Compound  Space group  Theory  Result
monoclinic Sc2PdSn2  C2/m  r²SCAN  elastic constant C11 141 GPa; elastic constant C12 66.9 GPa; elastic constant C13 55.4 GPa; elastic constant C22 130 GPa; elastic constant C23 80.9 GPa; elastic constant C33 129 GPa
Sr2UZrO6  P21/c  r2SCAN+U  volume per atom 15.0 Å³ per atom